Relaxed structures from a DFT study of interstitial C near the interface of SiO2 on 4H-SiC(1-100)

They can include metastable forms and reference structures, such as a clean host or a free molecule. Learned potentials proposed many of the starting structures, and made any amorphous part.

A periodic cell (C81H4O69Si112, charge +2), relaxed in r2SCAN:
266
Lattice="12.3112 0 0 0 10.0772 0 -0.1149 0.7693 25.09" pbc="T T T"
Si 4.483 5.287 0.197
C 7.76 7.054 0.207
C 1.492 7.174 0.239
C 4.614 7.185 0.161
H 3.043 10.025 0.176
Si 7.63 5.17 0.318
Si 1.461 5.284 0.322
Si 10.751 5.137 0.354
C 10.737 7.029 0.369
Si 3.023 2.778 1.123
C 6.05 4.555 1.073
Si 3.055 7.762 1.133
Si 6.152 7.766 1.077
Si 12.294 2.645 1.162
Si 6.085 2.66 1.173
Si 9.183 2.674 1.244
C 9.17 4.523 1.157
C 12.288 4.532 1.191
C 3.015 4.67 1.206
Si 9.224 7.763 1.217
Si 12.29 7.76 1.187
C 3.044 9.627 1.2
C 6.169 9.634 1.181
C 9.194 9.647 1.186
C 12.237 9.633 1.195
Si 1.5 0.192 2.046
Si 4.588 0.194 2.034
C 1.526 2.084 2.036
C 4.54 2.091 2.025
Si 7.665 0.179 2.104
Si 10.731 0.179 2.104
C 7.633 2.076 2.089
C 10.743 2.071 2.079
Si 6.097 5.209 2.901
Si 9.181 5.21 2.949
C 3.054 7.135 2.924
C 6.148 7.104 2.866
C 12.283 7.098 2.946
Si 3.035 5.248 2.962
Si 12.277 5.199 2.959
C 9.205 7.103 2.956
Si 1.511 2.703 3.821
Si 4.563 2.703 3.813
Si 7.65 2.698 3.846
Si 10.74 2.696 3.843
C 4.575 4.594 3.822
C 7.64 4.588 3.814
C 10.728 4.585 3.832
Si 1.514 7.747 3.83
Si 4.599 7.749 3.796
Si 7.66 7.733 3.827
Si 10.752 7.733 3.848
C 1.5 9.633 3.826
C 4.594 9.635 3.814
C 1.505 4.592 3.854
C 7.668 9.618 3.857
C 10.736 9.617 3.86
Si 3.046 0.181 4.708
Si 6.122 0.184 4.719
Si 9.203 0.179 4.744
Si 12.281 0.182 4.73
C 3.039 2.076 4.712
C 6.109 2.077 4.703
C 9.2 2.075 4.728
C 12.281 2.078 4.717
Si 1.502 5.226 5.624
Si 4.584 5.227 5.595
Si 7.654 5.225 5.599
Si 10.733 5.225 5.61
C 1.51 7.119 5.613
C 4.597 7.121 5.581
C 7.667 7.115 5.599
C 10.745 7.113 5.617
Si 3.038 2.704 6.48
Si 6.12 2.703 6.47
Si 9.206 2.704 6.5
Si 12.274 2.705 6.489
C 3.049 4.594 6.503
C 6.118 4.591 6.477
C 9.201 4.593 6.493
C 12.266 4.594 6.508
Si -0.03 7.742 6.511
Si 3.057 7.742 6.491
Si 6.131 7.746 6.483
Si 9.206 7.744 6.5
C 3.046 9.63 6.487
C 6.13 9.632 6.489
C 9.211 9.63 6.512
C 12.28 9.629 6.504
C 4.586 2.078 7.34
C 1.495 2.078 7.367
C 7.662 2.08 7.364
C 10.748 2.086 7.404
Si 1.506 10.261 7.384
Si 4.588 10.261 7.365
Si 7.669 10.265 7.381
Si 10.749 10.265 7.404
Si 6.122 5.229 8.244
Si 3.054 5.226 8.286
Si 9.206 5.232 8.27
Si 12.262 5.229 8.288
C -0.037 7.119 8.294
C 3.063 7.118 8.277
C 6.145 7.119 8.252
C 9.21 7.122 8.275
Si 1.487 2.7 9.132
Si 4.59 2.709 9.09
Si 7.662 2.712 9.129
C 7.656 4.598 9.114
C 4.599 9.619 9.132
Si 10.755 2.714 9.188
C 1.492 4.588 9.154
C 4.61 4.596 9.177
C 10.725 4.603 9.22
Si 1.515 7.745 9.163
Si 4.622 7.736 9.152
Si 10.731 7.749 9.191
Si 7.676 7.752 9.16
C 1.504 9.63 9.161
C 7.68 9.637 9.154
C 10.756 9.637 9.181
C 3.052 2.05 9.927
C 6.112 2.074 9.974
C 9.196 2.081 10.031
Si 3.061 10.231 10.02
Si 6.13 10.267 10.01
C -0.014 2.095 10.115
Si -0.021 10.268 10.09
Si 9.218 10.273 10.056
Si 1.492 5.24 10.916
Si 7.648 5.248 10.856
C 1.522 7.128 10.939
C 4.669 7.121 10.937
C 7.683 7.139 10.942
Si 4.647 5.229 10.988
Si 10.727 5.259 11.02
C 10.714 7.147 10.996
Si 3.039 2.711 11.622
Si 6.059 2.689 11.719
Si 9.226 2.687 11.793
C 3.04 4.595 11.752
C 9.114 4.563 11.802
Si 3.112 7.704 11.786
Si -0.027 7.761 11.82
Si 6.177 7.805 11.845
C 3.079 9.576 11.798
C 6.141 9.683 11.779
C 9.224 9.694 11.842
Si -0.012 2.757 11.924
C -0.034 4.644 11.915
C 6.212 4.556 11.874
Si 9.18 7.816 11.882
C -0.017 9.624 11.879
C 4.518 2.096 12.605
C 1.62 2.048 12.668
C 7.602 2.118 12.665
C 10.736 2.08 12.726
Si 1.565 10.217 12.696
Si 4.591 10.281 12.672
Si 7.66 10.32 12.698
Si 10.769 10.283 12.794
O 8.708 4.933 13.166
O 3.295 6.938 13.239
O 12.239 7.094 13.316
Si 7.15 4.47 13.543
Si 3.003 5.349 13.462
O 6.391 7.482 13.466
O 8.982 7.548 13.507
Si 0.098 5.494 13.597
H 10.671 2.474 13.751
O 7.341 2.84 13.884
O 2.123 2.515 13.961
Si 3.767 2.785 14.147
H 4.622 9.826 14.077
O 1.575 5.249 14.191
O 1.718 9.696 14.211
O 7.62 9.704 14.204
O 4.018 4.411 14.327
Si 7.667 8.072 14.345
O 10.83 9.802 14.348
O 11.392 4.992 14.727
O 6.652 5.119 14.894
O 4.211 2.096 15.508
O 2.807 7.75 15.746
Si 1.763 8.996 15.666
O 7.671 7.783 15.931
Si 11.208 9.414 15.882
O 0.242 8.506 15.961
Si 11.332 4.694 16.315
Si 6.106 5.18 16.419
O 10.972 3.128 16.503
O 5.082 6.435 16.48
O 9.966 8.71 16.594
O 11.558 0.649 16.732
O 2.273 10.13 16.715
Si 4.188 2.865 16.941
O 10.115 5.569 16.89
Si 3.985 7.547 16.856
O 5.487 3.8 16.988
O 2.956 3.905 17.079
O 0.439 4.966 17.088
O 4.604 9.051 17.135
Si 8.527 8.357 17.224
O 7.416 5.289 17.311
Si 11.71 2.046 17.453
O 0.941 2.467 17.678
Si 3.55 10.182 17.724
Si 1.524 3.974 17.808
Si 8.863 5.569 17.906
O 7.772 9.64 17.914
O 4.139 1.601 17.955
O 3.227 7.116 18.23
O 8.731 7.155 18.329
O 11.07 2.069 18.927
O 9.13 4.341 18.952
O 3.075 9.629 19.175
O 1.775 4.382 19.351
Si 8.011 10.264 19.418
Si 3.258 8.059 19.549
O 7.934 1.853 19.602
O 9.562 9.806 19.615
Si 8.67 3.268 20.1
O 4.751 7.89 20.147
O 11.623 8.151 20.384
O 6.939 9.492 20.42
Si 11.302 2.147 20.525
O 2.025 7.621 20.469
Si 10.632 9.396 20.75
Si 1.185 4.356 20.853
O 9.908 2.802 21.038
O 0.212 3.073 21.007
O 7.025 6.873 20.975
Si 6.079 8.212 20.984
O 7.852 4.322 21.084
O 0.342 5.735 21.069
Si 0.56 7.342 21.079
O 11.52 10.715 21.08
Si 7.911 5.786 21.751
O 2.415 4.176 21.933
O 9.614 9.045 21.961
O 9.292 6.48 22.258
O 5.537 8.307 22.513
O 0.591 7.889 22.593
Si 9.373 7.924 23.055
O 2.947 8.921 23.103
O 6.222 4.569 23.314
Si 2.685 4.519 23.486
C 7.115 5.326 23.468
Si 1.412 8.78 23.637
Si 4.489 8.889 23.593
O 0.785 10.299 23.694
O 4.977 10.452 23.736
O 3.972 5.514 23.769
O 7.65 0.86 23.872
O 10.498 0.877 23.9
O 1.373 5.379 23.929
O 7.976 8.155 23.9
H 10.66 5.49 24.031
O 10.627 8.143 24.056
Si 11.994 1.035 24.562
Si 6.173 1.066 24.57
Si 9.071 1.201 24.603
O 2.869 3.276 24.563
O -0.09 2.655 24.772
O 5.95 2.66 24.808
O 9.05 2.828 24.82

A periodic cell (C81H4O69Si112, charge +2), relaxed in r2SCAN:
266
Lattice="12.3112 0 0 0 10.0772 0 -0.1149 0.7693 25.09" pbc="T T T"
C 7.806 7.064 0.143
Si 7.622 5.142 0.166
C 1.485 7.149 0.213
H 2.984 9.952 0.182
Si 4.466 4.946 0.29
Si 10.737 5.115 0.336
Si 1.452 5.229 0.316
C 4.351 6.845 0.322
C 10.746 7.013 0.331
C 9.138 4.54 1.127
C 6.086 4.564 1.096
Si 6.384 7.889 1.089
C 6.162 9.723 1.092
Si 12.272 2.631 1.181
Si 2.969 2.683 1.156
Si 6.116 2.687 1.205
Si 9.188 2.697 1.24
C 12.277 4.518 1.186
C 2.96 4.556 1.244
Si 12.254 7.748 1.19
Si 9.25 7.765 1.203
C 3.032 9.588 1.216
C 12.22 9.618 1.194
C 9.189 9.654 1.17
Si 2.863 7.756 1.273
Si 4.583 0.192 2.036
C 4.541 2.078 2.009
Si 1.461 0.166 2.079
Si 7.682 0.215 2.1
Si 10.716 0.181 2.114
C 1.489 2.037 2.065
C 7.644 2.092 2.099
C 10.729 2.071 2.091
C 6.135 7.133 2.808
Si 6.105 5.218 2.903
Si 9.171 5.206 2.926
C 9.2 7.105 2.938
C 12.271 7.086 2.941
Si 3.011 5.194 2.995
Si 12.262 5.182 2.967
C 3.021 7.093 2.968
Si 4.56 2.694 3.823
C 4.577 4.593 3.815
C 7.633 4.598 3.811
C 10.71 4.582 3.825
Si 7.669 7.742 3.824
Si 4.588 7.751 3.8
C 1.483 9.61 3.842
C 4.586 9.629 3.8
C 7.654 9.623 3.836
Si 1.489 2.682 3.852
Si 7.647 2.707 3.866
Si 10.728 2.694 3.86
C 1.481 4.571 3.866
Si 1.469 7.729 3.877
Si 10.735 7.725 3.855
C 10.722 9.612 3.86
Si 3.034 0.173 4.719
Si 6.114 0.182 4.725
C 3.032 2.068 4.71
C 6.101 2.073 4.7
C 9.189 2.075 4.735
C 12.262 2.066 4.731
Si 9.193 0.179 4.752
Si 12.26 0.173 4.751
Si 1.485 5.207 5.649
Si 4.577 5.216 5.608
Si 7.648 5.221 5.609
Si 10.722 5.215 5.618
C 1.492 7.102 5.63
C 4.591 7.114 5.567
C 7.653 7.114 5.582
C 10.733 7.106 5.614
Si 3.03 2.695 6.496
Si 6.112 2.697 6.484
Si 9.196 2.699 6.52
Si 12.259 2.696 6.513
C 3.04 4.585 6.504
C 6.109 4.585 6.473
C 9.19 4.589 6.493
C 12.249 4.584 6.513
Si 3.047 7.732 6.5
Si 6.122 7.74 6.487
Si 9.196 7.738 6.505
Si 12.261 7.733 6.531
C 3.036 9.619 6.484
C 6.119 9.625 6.483
C 9.197 9.624 6.508
C 12.265 9.619 6.511
C 4.576 2.069 7.338
C 1.484 2.07 7.369
C 7.65 2.073 7.366
C 10.734 2.079 7.412
Si 1.494 10.253 7.394
Si 4.578 10.252 7.372
Si 7.658 10.258 7.391
Si 10.735 10.259 7.418
C 6.134 7.109 8.245
Si 3.043 5.214 8.303
Si 6.111 5.217 8.254
Si 9.196 5.222 8.285
Si 12.248 5.217 8.307
C 3.053 7.108 8.274
C 9.199 7.114 8.271
C 12.261 7.109 8.3
Si 1.476 2.69 9.149
Si 4.583 2.697 9.101
Si 7.651 2.701 9.145
C 7.644 4.588 9.109
C 4.587 9.608 9.128
Si 10.739 2.707 9.211
C 1.479 4.58 9.16
C 4.598 4.585 9.176
C 10.715 4.598 9.224
Si 1.504 7.735 9.17
Si 4.613 7.725 9.155
Si 7.664 7.742 9.164
Si 10.719 7.742 9.201
C 1.492 9.621 9.163
C 7.669 9.626 9.152
C 10.744 9.63 9.186
C 3.042 2.039 9.925
C 6.098 2.063 9.972
C 9.184 2.072 10.035
Si 3.052 10.22 10.024
Si 6.118 10.257 10.012
C -0.026 2.091 10.12
Si -0.033 10.264 10.1
Si 9.205 10.268 10.065
Si 1.477 5.229 10.936
Si 7.638 5.229 10.863
C 1.511 7.119 10.94
C 4.657 7.106 10.931
C 7.673 7.127 10.94
Si 4.641 5.213 10.999
Si 10.711 5.252 11.039
C 10.705 7.145 11.001
Si 3.03 2.694 11.627
Si 6.058 2.668 11.733
Si 9.2 2.679 11.813
C 3.028 4.58 11.754
C 9.114 4.555 11.787
Si 3.104 7.691 11.785
Si -0.036 7.759 11.824
Si 6.165 7.793 11.837
C 3.067 9.561 11.802
C 6.13 9.666 11.772
C 9.214 9.687 11.848
Si -0.024 2.752 11.945
C 6.199 4.542 11.871
C -0.051 4.646 11.938
Si 9.17 7.811 11.881
C -0.024 9.621 11.889
C 4.506 2.08 12.602
C 7.595 2.106 12.646
C 1.604 2.05 12.657
C 10.727 2.083 12.727
Si 1.563 10.225 12.695
Si 4.584 10.267 12.667
Si 7.641 10.318 12.688
Si 10.758 10.289 12.801
O 8.693 4.931 13.159
O 3.286 6.913 13.23
O 12.232 7.1 13.324
Si 7.151 4.437 13.54
Si 2.989 5.325 13.466
O 6.373 7.472 13.459
O 8.97 7.544 13.506
Si 0.078 5.502 13.628
H 10.656 2.47 13.755
O 7.296 2.823 13.898
O 2.114 2.522 13.957
Si 3.76 2.763 14.141
H 4.62 9.804 14.069
O 1.56 5.246 14.207
O 7.602 9.696 14.197
O 1.728 9.753 14.232
O 4.005 4.391 14.336
Si 7.648 8.065 14.33
O 10.841 9.828 14.368
O 11.375 5.067 14.802
O 6.662 5.116 14.885
O 4.2 2.054 15.498
O 2.832 7.762 15.677
Si 1.787 9.01 15.66
O 7.651 7.773 15.918
Si 11.212 9.388 15.887
O 0.272 8.521 15.963
Si 11.326 4.668 16.367
Si 6.115 5.146 16.401
O 10.999 3.082 16.466
O 5.076 6.39 16.461
O 10.005 8.571 16.543
O 11.471 0.585 16.837
Si 3.991 7.517 16.788
O 2.306 10.081 16.776
Si 4.208 2.818 16.927
O 5.494 3.766 16.969
O 2.957 3.831 17.093
O 0.445 4.908 17.135
O 10.123 5.463 17.079
O 4.649 9 17.101
Si 8.546 8.336 17.179
O 7.412 5.262 17.313
Si 11.681 2.017 17.474
O 0.925 2.396 17.709
Si 3.623 10.133 17.729
Si 1.529 3.898 17.819
O 7.899 9.709 17.816
O 4.201 1.555 17.952
Si 8.808 5.555 18.01
O 3.174 7.096 18.14
O 8.672 7.168 18.338
O 11.03 2.158 18.948
O 8.94 4.413 19.177
O 3.251 9.563 19.213
Si 8.121 10.25 19.349
O 1.809 4.305 19.366
Si 3.371 7.963 19.485
O 9.675 9.801 19.555
O 7.954 1.81 19.703
O 4.899 7.646 19.949
O 7.104 9.301 20.242
Si 8.584 3.27 20.291
O 11.775 8.176 20.358
Si 11.274 2.17 20.544
O 2.188 7.57 20.501
Si 10.719 9.381 20.705
Si 6.173 8.104 20.818
Si 1.211 4.319 20.855
O 0.188 3.089 21.047
O 11.546 0.654 21.071
O 9.896 2.797 21.127
O 0.438 5.738 21.075
Si 0.688 7.337 21.052
O 6.924 6.749 21.299
O 7.76 4.192 21.41
O 2.439 4.085 21.944
O 9.693 8.954 21.887
Si 7.784 5.648 22.14
O 5.466 8.749 22.135
O 9.235 6.402 22.36
O 0.72 7.889 22.574
Si 9.392 7.885 23.017
O 2.958 9.177 23.104
Si 4.529 9.43 23.175
O 4.983 0.849 23.518
Si 2.699 4.402 23.494
Si 1.431 8.837 23.626
O 7.277 5.474 23.699
O 0.765 10.32 23.7
O 7.664 0.935 23.829
O 4.083 5.276 23.825
O 10.495 0.858 23.883
O 1.452 5.367 23.913
O 8.017 8.263 23.885
H 10.688 5.458 24.02
O 10.657 8.117 24.021
Si 6.215 1.274 24.493
Si 11.97 1.041 24.572
Si 9.086 1.217 24.591
O 2.798 3.17 24.594
C 4.905 8.426 24.714
O -0.114 2.654 24.785
O 9.086 2.831 24.827
O 6.044 2.857 24.769

A periodic cell (C81H4O69Si112, charge +2), relaxed in r2SCAN:
266
Lattice="12.3112 0 0 0 10.0772 0 -0.1149 0.7693 25.09" pbc="T T T"
Si 4.521 5.258 0.185
C 7.757 7.057 0.22
C 1.499 7.171 0.242
C 4.618 7.166 0.151
H 3.051 10.02 0.179
Si 10.759 5.128 0.348
Si 7.65 5.177 0.326
Si 1.489 5.282 0.314
C 10.736 7.018 0.358
Si 3.027 2.767 1.125
C 6.072 4.546 1.07
Si 3.063 7.752 1.132
Si 6.152 7.757 1.081
Si 12.301 2.635 1.162
Si 6.079 2.652 1.179
C -0.005 4.523 1.172
C 9.183 4.516 1.166
C 3.039 4.66 1.194
Si 9.23 7.752 1.221
Si 12.29 7.753 1.178
C 3.052 9.618 1.202
C 6.169 9.626 1.185
C 9.2 9.632 1.194
C 12.242 9.626 1.196
Si 9.203 2.664 1.259
Si 1.506 0.182 2.046
Si 4.591 0.189 2.042
C 1.532 2.074 2.039
C 4.54 2.087 2.041
Si 7.669 0.167 2.104
Si 10.739 0.171 2.109
C 7.637 2.064 2.079
C 10.758 2.064 2.096
Si 6.108 5.203 2.905
Si 12.289 5.191 2.949
C 3.061 7.127 2.922
C 6.151 7.097 2.87
C 12.287 7.09 2.94
Si 3.048 5.24 2.954
Si 9.193 5.202 2.952
C 9.212 7.094 2.96
Si 1.517 2.695 3.823
Si 4.566 2.697 3.821
Si 7.655 2.689 3.843
C 1.515 4.585 3.847
C 4.585 4.587 3.822
C 7.65 4.579 3.814
C 10.741 4.578 3.832
Si 1.518 7.739 3.826
Si 4.603 7.742 3.798
Si 7.667 7.726 3.828
Si 10.759 7.724 3.848
C 1.506 9.625 3.826
C 4.599 9.628 3.819
Si 10.752 2.689 3.852
C 7.673 9.611 3.859
C 10.743 9.609 3.864
Si 3.05 0.175 4.711
Si 6.127 0.177 4.721
Si 9.209 0.172 4.745
Si 12.288 0.175 4.732
C -0.021 2.071 4.724
C 3.043 2.07 4.717
C 6.115 2.071 4.704
C 9.206 2.069 4.728
Si 1.509 5.22 5.62
Si 4.591 5.222 5.596
Si 7.661 5.218 5.6
Si 10.743 5.219 5.609
C 1.515 7.113 5.611
C 4.602 7.116 5.583
C 7.672 7.109 5.6
C 10.751 7.107 5.618
Si -0.03 2.7 6.493
Si 3.042 2.699 6.483
Si 6.127 2.698 6.471
Si 9.211 2.699 6.5
C 3.055 4.589 6.502
C 6.124 4.585 6.477
C 9.209 4.588 6.492
C 12.274 4.588 6.508
Si -0.025 7.737 6.511
Si 3.061 7.737 6.491
Si 6.136 7.741 6.484
Si 9.212 7.739 6.5
C -0.026 9.623 6.505
C 3.051 9.624 6.489
C 6.135 9.627 6.491
C 9.216 9.625 6.512
C 4.592 2.073 7.341
C 1.501 2.073 7.371
C 7.668 2.076 7.365
C 10.754 2.082 7.405
Si 1.511 10.257 7.385
Si 4.593 10.256 7.366
Si 7.674 10.26 7.382
Si 10.754 10.26 7.404
Si 6.127 5.225 8.244
Si 3.059 5.222 8.285
Si 9.211 5.228 8.27
Si 12.268 5.225 8.288
C -0.032 7.115 8.295
C 3.067 7.114 8.277
C 6.15 7.115 8.252
C 9.215 7.118 8.275
Si 1.492 2.697 9.134
Si 4.595 2.706 9.09
Si 7.667 2.709 9.13
C 7.662 4.594 9.114
C 4.603 9.616 9.132
Si 10.759 2.711 9.188
C 1.497 4.584 9.154
C 4.614 4.593 9.176
C 10.73 4.6 9.22
Si 1.52 7.742 9.164
Si 4.626 7.733 9.152
Si 7.68 7.749 9.16
Si 10.736 7.746 9.191
C 1.508 9.627 9.161
C 7.684 9.634 9.154
C 10.759 9.633 9.18
C 3.058 2.047 9.929
C 6.117 2.071 9.975
C 9.201 2.079 10.033
Si 3.066 10.228 10.019
Si 6.134 10.265 10.01
C -0.01 2.092 10.115
Si -0.018 10.265 10.088
Si 9.222 10.27 10.056
Si 1.496 5.237 10.916
Si 7.652 5.246 10.856
C 1.526 7.126 10.94
C 4.672 7.119 10.937
C 7.686 7.137 10.942
Si 4.651 5.227 10.988
Si 10.73 5.257 11.02
C 10.717 7.145 10.996
Si 3.043 2.71 11.623
Si 6.063 2.688 11.72
Si 9.229 2.687 11.794
C 3.044 4.594 11.752
C 9.117 4.562 11.805
Si 3.115 7.703 11.786
Si -0.025 7.758 11.821
Si 6.18 7.803 11.844
C 3.083 9.575 11.796
C 6.144 9.682 11.779
C 9.227 9.693 11.842
Si -0.009 2.755 11.923
C -0.03 4.642 11.912
C 6.214 4.554 11.874
Si 9.183 7.814 11.882
C -0.016 9.622 11.875
C 4.521 2.095 12.608
C 1.624 2.047 12.666
C 7.606 2.118 12.667
C 10.74 2.08 12.726
Si 1.566 10.216 12.688
Si 4.593 10.28 12.673
Si 7.662 10.32 12.698
Si 10.772 10.283 12.794
O 8.708 4.934 13.168
O 3.299 6.938 13.239
O 12.24 7.09 13.316
Si 7.15 4.471 13.546
Si 3.006 5.349 13.462
O 6.394 7.48 13.465
O 8.984 7.547 13.507
Si 0.101 5.489 13.595
H 10.676 2.473 13.75
O 7.342 2.84 13.886
O 2.125 2.509 13.961
Si 3.768 2.784 14.15
H 4.622 9.824 14.077
O 1.578 5.248 14.19
O 1.71 9.685 14.198
O 7.623 9.703 14.204
O 4.018 4.411 14.327
Si 7.668 8.071 14.343
O 10.832 9.808 14.349
O 11.397 4.978 14.72
O 6.64 5.12 14.893
O 4.21 2.106 15.517
O 2.802 7.761 15.748
Si 1.757 9.005 15.659
O 7.668 7.783 15.928
Si 11.203 9.427 15.886
O 0.238 8.521 15.969
Si 11.325 4.702 16.313
Si 6.098 5.191 16.421
O 10.953 3.142 16.52
O 5.076 6.449 16.489
O 9.958 8.721 16.591
O 11.541 0.662 16.738
O 2.272 10.159 16.682
Si 4.178 2.879 16.948
O 10.11 5.598 16.86
Si 3.973 7.557 16.864
O 5.474 3.817 16.998
O 2.941 3.913 17.091
O 0.428 4.974 17.092
Si 8.521 8.366 17.22
O 4.587 9.063 17.152
O 7.413 5.296 17.305
Si 11.691 2.057 17.467
O 0.923 2.475 17.689
Si 3.526 10.201 17.716
Si 1.508 3.981 17.818
Si 8.866 5.582 17.887
O 7.759 9.649 17.899
O 4.127 1.613 17.962
O 3.204 7.125 18.232
O 8.727 7.164 18.324
O 11.053 2.074 18.942
O 9.157 4.344 18.912
O 3.003 9.652 19.15
O 1.75 4.383 19.365
Si 7.987 10.287 19.399
Si 3.204 8.088 19.538
O 7.913 1.876 19.564
O 9.532 9.82 19.619
Si 8.636 3.299 20.06
O 4.691 7.958 20.149
O 11.583 8.162 20.415
O 6.903 9.529 20.399
Si 11.258 2.171 20.543
O 1.976 7.641 20.458
Si 10.589 9.411 20.766
Si 1.171 4.356 20.871
O 6.945 6.903 20.935
O 9.858 2.844 21.031
O 0.177 3.087 21.031
O 7.763 4.377 20.962
Si 6.032 8.26 20.966
O 11.46 0.662 21.108
O 0.332 5.738 21.093
Si 0.527 7.349 21.094
Si 7.803 5.804 21.709
O 2.422 4.156 21.93
O 9.558 9.048 21.964
O 9.193 6.485 22.24
O 5.529 8.329 22.505
O 0.577 7.891 22.607
Si 9.32 7.921 23.052
O 2.945 8.908 23.101
O 7.318 3.996 23.513
Si 2.744 4.492 23.479
C 7.363 5.178 23.53
Si 1.413 8.776 23.642
Si 4.485 8.888 23.595
O 0.795 10.297 23.698
O 4.966 10.45 23.744
O 4.118 5.386 23.762
O 10.502 0.836 23.902
O 7.641 0.901 23.898
O 1.475 5.424 23.905
O 7.942 8.181 23.915
H 10.649 5.479 24.024
O 10.593 8.108 24.037
Si 11.995 1.025 24.563
Si 6.153 1.072 24.58
Si 9.084 1.183 24.616
O 2.85 3.252 24.569
O -0.093 2.645 24.772
O 5.839 2.651 24.82
O 9.143 2.797 24.854
